Simulation summary

Crystal & Space group & System & experiment & Functional & Remark & Result \\
\hline
GaN & - & W$_{Ga}$, q = +3, defect density 1×10²⁰ cm⁻³, without phonon-carrier scattering & - & PBEsol (partly with r2SCAN force constants) + T-matrix and Boltzmann transport & the same calculation in r2SCAN missed its lab check on dopants that give free carriers; the defect's scattering is probably a little low; from a small supercell, whose images affect the defect strongly & mean defect-induced phonon scattering rate at 1 THz 0.21 ns⁻¹; mean defect-induced phonon scattering rate at 1.5 THz 1.2 ns⁻¹; mean defect-induced phonon scattering rate at 2 THz 4.7 ns⁻¹; mean defect-induced phonon scattering rate at 3 THz 50 ns⁻¹; mean defect-induced phonon scattering rate at 4 THz 100 ns⁻¹; mean defect-induced phonon scattering rate at 6 THz 100 ns⁻¹ \\
the transition state of the gas-phase abstraction SiH(CH3)3 + O → SiH(CH2)(CH3)2 + OH & - & triplet path & - & ωB97X-D3(BJ) & - & interatomic distance R(C-H) of the cleaving bond 1.29 Å; C-H Mayer bond order (breaking bond) 0.56; forming O–H bond length 1.24 Å; Mayer bond order of the developing oxygen–hydrogen bond 0.48 \\
polar orthorhombic (Pca21) ZrO2 with Sn on 6.25% of the cation sites & - & stress-free, one quasi-random Zr30Sn2O64 cell, single domain, axis 1 the long one and 3 along the polarization as counted from fluorite & - & r²SCAN & not checked against measurements & stress-form piezoelectric constant (e33) -2.02 C m⁻²; stress-form piezoelectric constant (e31) -2.94 C m⁻²; stress-form piezoelectric constant (e32) -2.27 C m⁻²; stress-form piezoelectric constant (e15) -0.44 C m⁻²; stress-form piezoelectric constant (e24) 0.61 C m⁻² \\
TaSi2 & P6422 & (10-12) surface, outer planes as cut: TaSi/Ta/TaSi/Si at depths of 0.0/0.5/0.9/1.3 Å & TaSi2 (P6222): work function = 4.71 eV (298 K) & optB88-vdW//rev-vdW-DF2 & not checked against measurements & E$_{vac}$ − E$_{F}$ 4.19 eV \\
($\bar{1}$11)-oriented monoclinic HfO$_{2}$ after surface hydroxylation (2.3 × 10¹⁴ terminal and 2.3 × 10¹⁴ bridging OH groups/cm²) & - & C atom (in CO2; bonded to 2 O, and to O of the surface) of reacted CO2 (turned into CHO3 (with OH from the slab, on Hf)), adsorption density 0.76 nm⁻² & - & HSE06 ΔSCF on r2SCAN+rVV10 geometries & not checked against measurements; other products may be lower; less sure, as electrons probably drifted into a level that the hole pulls down & XPS chemical shift of C 1s vs. C bonded to 2 O in CO$_{2}$(g) -2.24 eV \\
TiSi2 & Fddd & interstitial Co & - & r²SCAN & not checked against measurements & dissolution energy of Co, referenced to bulk Co 0.77 eV \\
one Rh adatom on free-standing 1L 1H-MoS$_{2}$ with one substitutional Re (Re_Mo) & - & - & - & rev-vdW-DF2 on r2SCAN+rVV10 geometries & the same calculation in r2SCAN+rVV10 missed its lab check & binding strength at the deepest site, measured from the isolated atom (positive if bound) 4.50 eV; energy at the top of the pass-through barrier, relative to the atom far from the sheet -0.33 eV; most favourable site energy, adatom on the perfect sheet taken as zero -1.21 eV; transition-state energy of through-layer migration, adatom on the pristine layer as reference 2.95 eV \\
4H-SiC & - & F$_{C}$-P$_{Si}$ associate, 4H structure, net charge +2, at the C position with 4 Si atoms 1.89 Å away and the Si position with 4 C atoms 1.89 to 1.90 Å away & - & r²SCAN & - & avg. Bader charge (2 Si sites, 2.4 Å from defect center) 2.79 e; Bader charge of one C atom 2.4 Å from the defect center -2.42 e; Bader charge of one Si atom 2.6 Å from the defect center 2.55 e; Bader charge of one C atom 2.6 Å from the defect center -2.47 e; Bader charge of one C atom 2.7 Å from the defect center -2.47 e; avg. Bader charge (2 C sites, 3.0 Å from defect center) -2.74 e \\
elementary step Co(PF$_{2}$)(PF$_{3}$)$_{2}$* → Co(PF$_{3}$)$_{2}$* + PF$_{2}$* on CoAl(110) with mixed Al/Co termination & - & - & - & harmonic transition-state theory on rev-vdW-DF2 & this method missed its lab check on barriers; the program warned about an electronic state; no saddle, as the path falls straight to the products & log10 k$_{fwd}$ (s⁻¹) at 200 °C 7.0; log10 k$_{fwd}$ (s⁻¹) at 300 °C 8.0; log10 k$_{fwd}$ (s⁻¹) at 400 °C 8.7 \\
isolated neutral Li–Ar diatomic system & - & pair energy minus the sum of the isolated-atom energies, lowest state found & - & scalar-relativistic CCSD(T) & not checked against measurements & interaction potential at an internuclear distance of 1.2 Å 12.00 eV; interaction potential at an internuclear distance of 1.3 Å 8.028 eV; interaction potential at an internuclear distance of 1.4 Å 5.344 eV; interaction potential at an internuclear distance of 1.5 Å 3.551 eV; interaction potential at an internuclear distance of 1.6 Å 2.363 eV; interaction potential at an internuclear distance of 1.8 Å 1.075 eV \\
α-GeSe & - & C$_{i}$ & - & DD-RSH-CAM & a lower state may be missing; not converged with the cell's size; this method missed its lab check & transition level (0/2−) above E$_{v}$ 0.55 eV; transition level (0/2−) below E$_{c}$ 0.74 eV \\
adsorbed TiCl$_{4}$ on hydroxylated alpha-Al$_{2}$O$_{3}$(0001), 15.3 bridging OH/nm² & - & non-dissociative adsorption, θ = 0.73 nm⁻² & - & rev-vdW-DF2//r2SCAN+rVV10 & not checked against measurements & adsorption energy (negative if bound) -1.08 eV \\
amorphous SiOCN with 11% H (modelled as Si40O40N18C10H14) & - & reaction Si-O + H2O → Si-OH + H-O of one molecule with one Si-O bond, at one 1.65 Å bond picked for a low transition state, with the attacked Si bonded to 2 O and 2 N, and the leaving O to 2 Si at an angle of 134° to the bond & - & r2SCAN+rVV10 & the glass is a bond-switching model & zero-point correction ΔE$_{ZPE}$ for the intact molecule adjacent to the bond before reaction (vs. isolated molecule and pristine glass) 0.08 eV; zero-point energy (ZPE) contribution to the transition state energy, referenced to the isolated molecule and the empty glass 0.01 eV; zero-point vibrational energy correction to the reaction energy (isolated molecule and bare glass as reactants) 0.11 eV \\
WSi$_{2}$ & No. 139 & neutral V$_{W}$, chemical potentials bounded by the elemental phases or spontaneous vacancy formation, competing compounds not considered & - & RPBE on r2SCAN geometries & not checked against measurements; may not be converged with the cell's size & formation energy under W-rich conditions 2.83 eV; formation energy under Si-rich conditions 1.92 eV \\
m-ZrO$_{2}$ (P21/c) & - & lattice-matched to the polar phase's (101) plane under +3% biaxial strain, in its own preferred orientation by energy & - & r2SCAN+rVV10 & not checked against measurements & average clamped static dielectric constant 20.2; static permittivity normal to the film (at fixed strain, with its long axis at about 45° to the film's normal, its twofold axis in the film's plane and the normal within its obtuse angle) 21.5; mean electronic dielectric constant 5.01; ε$_{min}$^S (static, smallest principal value) 17.3; intermediate principal static κ at fixed strain 20.5; largest principal static ε$_{r}$ at constant strain 22.7 \\
bare Mo(110) surface versus an amorphous Si$_{3}$N$_{4}$ surface with 4.3 NH$_{2}$ per nm² and 4.3 NH per nm² & - & initial uptake of MoO2Cl2 after the inhibitor CF3COOH (100 Pa; a full layer wherever it stays), precursor partial pressure 10 Pa & - & transition-state theory on r2SCAN+rVV10 (no better than guessing on published processes) & this method missed its lab check on sticking probabilities; first steps on ideal surfaces, not a film's selectivity; one patch of a glass that a learned potential made; the limits are for a further step that takes 1 s or no time; the slab has a lower form; this approach missed its lab check on selectivity; uptake on Mo(110) is rough; uptake on Si3N4 may be too high & log10 uptake-rate ratio, Mo(110) over Si$_{3}$N$_{4}$, at 250 °C (lower bound) 6.9; log10 uptake-rate ratio, Mo(110) over Si$_{3}$N$_{4}$, at 400 °C (lower bound) 2.3; upper limit of log10(R_Mo(110)/R_Si$_{3}$N$_{4}$) for uptake at 250 °C 9.9; upper limit of log10(R_Mo(110)/R_Si$_{3}$N$_{4}$) for uptake at 400 °C 8.7 \\
P42/nmc ZrO$_{2}$ containing 6.25 cation% La, 6.25 cation% Al and compensating vacancies on 3.12% of O sites & - & σ = 0, single SQS configuration, Zr$_{28}$La$_{2}$Al$_{2}$O$_{62}$ & - & r²SCAN & the same calculation in r2SCAN+rVV10 missed its lab check; the polar phase is strongly distorted; the tetragonal cell is distorted, and is tetragonal only on average & energy difference from the polar Pca2_1 phase, E − E(Pca2_1) -50.1 meV per formula unit \\
MgO & Fm-3m & Al on Mg's site next to interstitial H, charge 0 & - & r²SCAN & - & Bader charge of one O atom 0.9 Å from the defect center -1.67 e; avg. Bader charge (2 Mg sites, 1.8 Å from defect center) 1.67 e; avg. Bader charge (2 O sites, 2.2 Å from defect center) -1.68 e; Bader charge of one O atom 2.5 Å from the defect center -1.66 e; Bader charge of one Mg atom 2.8 Å from the defect center 1.66 e; avg. Bader charge (2 O sites, 3.0 Å from defect center) -1.68 e \\
gaseous As2⁻ & - & doublet, anion of: diarsenic & - & ωB97X-D3(BJ) & - & zero-point energy 0.026 eV; vibrational wavenumber in the harmonic approximation 424 cm⁻¹ \\
amorphous InGaZnO4 (cooled at 3 K/ps) & - & O atom (bonded to 1 In, 1 Ga and 1 Zn; 2.93 Å from the defect) at an O vacancy (charge 0; the missing O was bonded to 1 Ga and 2 Zn; nearest metals Zn at 1.5 Å, Ga at 1.7 Å, Zn at 1.9 Å, Zn at 3.2 Å and Zn at 3.5 Å) & - & r²SCAN & not checked against measurements; a learned potential made the glass; with the core hole its sign may differ & initial-state ΔBE(O 1s) vs. the O mean in the defect-free film -0.32 eV; O 1s binding energy shift without final-state effects, relative to the same atom in the absence of the defect 0.13 eV \\
*RhCl(PF₃)₂ + *B → *Rh(PF₃)₂ + *BCl on Rh(211) & - & - & - & harmonic transition-state theory on r2SCAN+rVV10//rev-vdW-DF2 & the same calculation in rev-vdW-DF2 missed its lab check on barriers; a bond is so stretched that an adsorbate may be little more than its pieces; the barrier may be far too high, as the path may not begin at the reactant's lowest pose; the path may not begin at the reactant's pose; the slab's lower magnetic state isn't used & log₁₀(k$_{1}$/s⁻¹), forward step, per site with θ = 1 for each adsorbed reactant, T = 200 °C -5.2; log₁₀(k$_{1}$/s⁻¹), forward step, per site with θ = 1 for each adsorbed reactant, T = 300 °C -2.2; log₁₀(k$_{1}$/s⁻¹), forward step, per site with θ = 1 for each adsorbed reactant, T = 400 °C -0.1 \\
Sr2Pd & Pnma & r2SCAN structure, axes b < a < c & - & r2SCAN with spin–orbit coupling + Boltzmann transport with a constant mean free path & not checked against measurements & relative resistivity change in a transverse magnetic field (orbital effect, averaged over three axes, B times mean free path of 100 T nm) 3.2 %; relative resistivity change in a transverse magnetic field (orbital effect, averaged over three axes, B times mean free path of 1000 T nm) 110 %; relative resistivity change from orbital motion in a longitudinal magnetic field, averaged over three axes at Bℓ = 100 T nm 0.60 %; relative resistivity change from orbital motion in a longitudinal magnetic field, averaged over three axes at Bℓ = 1000 T nm 9.1 % \\
Σ43 (335)[1-10] symmetric tilt grain boundary in fcc Ir & - & - & - & GGA-PBEsol & not checked against measurements; may depend on the cell's size & work of separation of the interface 4.66 J/m² \\
Ce-doped tetragonal Hf$_{0.5}$Zr$_{0.5}$O$_{2}$ (P42/nmc) with 3.12% of the cation sites substituted & - & σ = 0, single SQS configuration, Zr$_{16}$Hf$_{15}$CeO$_{64}$ & - & GGA-PBEsol & not checked against measurements & mean electronic dielectric constant 5.48 \\